First-principles data

Within PBEsol, Bi2N (space group I41/amd) is found to have an enthalpy of formation of 0.56 eV/atom.
Within PET-MAD-S 1.6 (machine-learned potential), Cd2SeTe (space group P3m1, #156) is found to have an enthalpy of formation of -0.65 eV/atom.
Within RPA@r2SCAN, Al4N3P (space group P3m1, #156) is found to have an enthalpy of formation of -1.15 eV/atom.
Within PET-MAD-S 1.6 (machine-learned potential), C4NbW3 (space group Cmm2, #35) is found to have an enthalpy of formation of -0.27 eV/atom.